Computed values

| Compound | Space group | Theory | Mass per unit volume [g cm⁻³] | Mean nearest-neighbour distance [Å] | Cell parameter a [Å] | Length of lattice vector b [Å] | Cell parameter along the c axis [Å] | Mean radius of the first coordination shell around the tellurium site [Å] |
|---|---|---|---|---|---|---|---|---|
| triclinic C2N2SnTe2 | P-1 | r2SCAN+rVV10 | 4.206 | 1.562 | 5.166 | 6.044 | 11.02 | 2.011 |